{"formula": "α-cristobalite SiO2(101) slab terminated by 4.9 single Si–OH groups per nm² of surface", "case": "etch step (*O)2HfF2 + HCl(g) → (*O)HfClF2···*OH (HCl adding across the Hf-O back bond; once the site has reacted with 1 HF; Hf in place of the reacting Si atom; the site also has a dative bond to *OH), 1.63 nm² cell", "xc": "r2SCAN+rVV10", "remark": "charges from the smooth valence density", "Σq_Bader (gas-derived atoms, TS) [e]": -0.04, "total Bader charge Q of the gas-derived atoms in the adsorbed-product structure [e]": 0.01}
{"formula": "fluorinated monoclinic ZrO2(-111), with 18.0 F per nm²", "case": "etch step *ZrF4 + HF(g) → *ZrF4-F + H (on 1 O) (HF splitting its H-F bond), at a site with one Zr that starts bonded to O at 1.97, O at 1.99, O at 2.24, F at 2.02, F at 2.07, F at 2.16 and F at 2.36 Å, 1.33 nm² cell", "xc": "r2SCAN+rVV10", "remark": "the product is barely a minimum; the surface is metastable, as it has a lower form; charges from the smooth valence density", "total Bader charge Q of the gas-derived atoms in the adsorbed-product structure [e]": 0.05}
{"formula": "unpassivated surface of amorphous InGaZnO4", "case": "etch step *InF + HF(g) → *InF-F + H (on 1 O) (HF splitting its H-F bond; once the site has reacted with 1 HF), at a site with one In that starts bonded to O at 1.98, O at 2.07, O at 2.15, O at 2.56 and F at 2.09 Å, 1.16 nm² cell", "xc": "r2SCAN+rVV10", "remark": "one patch of a glass that a learned potential made; charges from the smooth valence density", "total Bader charge Q of the gas-derived atoms in the adsorbed-product structure [e]": -0.05}
{"formula": "fluorinated rutile SnO2(110), with 4.7 terminal F and 4.7 bridging F per nm²", "case": "etch step *SnF + HF(g) → *SnF-F + H (on 1 O) (HF splitting its H-F bond), 1.29 nm² cell", "xc": "r2SCAN+rVV10", "remark": "sensitive to the slab's thickness; charges from the smooth valence density", "Σq_Bader (gas-derived atoms, TS) [e]": -0.02, "total Bader charge Q of the gas-derived atoms in the adsorbed-product structure [e]": 0.02}